Calculated properties

r2SCAN with HSE06 band edges gives Mg on Al's site in Ruddlesden-Popper SrLa2Al2O7 in I4/mmm (remark: further charges may be stable) a FWHM at 300 K of the luminescence from electron capture by a centre of charge 0 of 0.66 eV.
r2SCAN with HSE06 band edges predicts that a Mn substitutional on Zr in Ca2ZrTiSi2O10 in P-1 (remark: further charges may be stable) has a 300 K emission peak width (FWHM) for capture of a VBM hole by the -1 charge state of 0.73 eV.
r2SCAN with HSE06 band edges predicts that a Mg substitutional on In in h-YInO3 has a FWHM at 300 K of the luminescence from electron capture by a centre of charge 0 of 0.63 eV.
r2SCAN with HSE06 band edges gives a missing S atom in KS2O3 in Cc (on the 4a site, fractional coordinates 0.38, 0.14, 0.84) (remark: further charges may be stable) a 300 K emission peak width (FWHM) for capture of a VBM hole by the -1 charge state of 0.87 eV.